Simulation summary

| Formula | System | Functional | Remark | Core-level C 1s binding energy (from the vacuum level of the adsorbate-free surface, calibrated to one measured line) [eV] |
|---|---|---|---|---|
| monoclinic ZrO2(-111) hydroxylated to 4.5 bridged OH groups/nm² | C atom (bonded to H, C and 2 Co) of intact adsorbed dicobalt hexacarbonyl tert-butylacetylene, coverage 0.75 per nm² | HSE06 ΔSCF on r²SCAN+rVV10 geometries | its lab check passed, but had no case like this; at best metastable, as a reacted form is lower; less sure, as electrons probably drifted into a level that the hole pulls down | 289.29 |
| β-Si3N4(0001) with 6.0 NH2 and 6.0 NH per nm² | C atom (in C5H4F3O2, which has no bond to the surface; bonded to 3 F and C) of reacted trifluoroacetylacetone (enol) (split into C5H4F3O2 (with no bond to the surface) and H (on N)), coverage 0.67 per nm² | PBEsol ΔSCF on r²SCAN+rVV10 geometries | its lab check passed, but had no case like this; other products may be lower; less sure, as electrons probably drifted into a level that the hole pulls down | 295.85 |